Computed values

[LDA] monoclinic SnCuBa (C2/m), (110)-oriented surface, 16.6 Å thick layer (remark: doubtful: it includes the strain energy of another functional's geometry): γ_surf = 0.90 J/m^2
[GGA-PBEsol] TaMoN (P4/nmm), Mn substituting for Mo, 1 in 8: substitution energy E_sub = 0.22 eV
[HSE] hexagonal Cr₃N (P6₃22), (112̄0)-oriented surface, 9.2 Å thick layer (remark: doubtful: it includes the strain energy of another functional's geometry): γ_surf = 2.73 J/m^2
[HISS+SOC] MgSbSe₂Br, thin film exposing the (110) face, ~11 Å thick, indexed on the ordered crystal's axes: ionisation energy = 6.44 eV